Cu2BeSnSe4 (I-4) / r²SCAN+rVV10 / incompressibility: 71 GPa
YGe2 (#65) / r2SCAN meta-GGA / incompressibility: 76 GPa
ordered GeSe0.5S0.5 (#11) / r²SCAN+rVV10 / incompressibility: 30 GPa
SrCaSi (Pnma) / r²SCAN+U / incompressibility: 37 GPa